Simulation summary

Q: What does HSE06 hybrid DFT give for kesterite Cu2ZnGeS4?
A: The magnetic moment per atom is 0.00 μB per atom.

Q: What does r²SCAN+rVV10 give for NaAcSe2 [P63mc]?
A: The magnetic moment per atom is 0.00 μB per atom.

Q: What does r2SCAN meta-GGA give for tetragonal ThMnC [P42/mmc, no. 131]?
A: The magnetic moment per atom is 0.00 μB per atom.

Q: What does r2SCAN meta-GGA give for tetragonal Ba4PbBi3O12 [P4/m, no. 83]?
A: The magnetic moment per atom is 0.00 μB per atom.

Task: estimate the r2SCAN meta-GGA result for tetragonal ZnIBr [I-42d, no. 122].
Answer: magnetic moment per atom 0.00 μB per atom

Task: estimate the r2SCAN meta-GGA result for SrTcGe [P4/nmm] (remark: the magnetic order is undecided).
Answer: magnetic moment per atom 0.00 μB per atom

Q: What does HSE06 hybrid DFT give for rhombohedral YInSe2 [R-3m, no. 166]?
A: The magnetic moment per atom is 0.00 μB per atom.

Q: What does r²SCAN+U give for orthorhombic Ba2LuMoO6 [Immm, no. 71]?
A: The magnetic moment per atom is 0.00 μB per atom.

Q: What does r²SCANh give for TlSe-type TlInS2 [I4/mcm, no. 140]?
A: The magnetic moment per atom is 0.00 μB per atom.

Q: What does r²SCAN+U give for Fr2KMnO4 [P21/m]?
A: The magnetic moment per atom is 0.00 μB per atom.

Q: What does r²SCANh give for tetragonal RbInSe2 [I-42d, no. 122]?
A: The magnetic moment per atom is 0.00 μB per atom.

Q: What does r2SCAN meta-GGA give for rhombohedral NaBiO3 [R3c, no. 161]?
A: The magnetic moment per atom is 0.00 μB per atom.

Q: What does rev-vdW-DF2 give for orthorhombic TlInSe2 [Cmc21, no. 36]?
A: The magnetic moment per atom is 0.00 μB per atom.

Q: What does r2SCAN meta-GGA give for orthorhombic Rb2O [Pnma, no. 62]?
A: The magnetic moment per atom is 0.00 μB per atom.

Q: What does HSE06 hybrid DFT give for rhombohedral TlYS2 [R-3m, no. 166]?
A: The magnetic moment per atom is 0.00 μB per atom.

Task: estimate the r2SCAN meta-GGA result for MgZr [P4/nmm].
Answer: magnetic moment per atom 0.00 μB per atom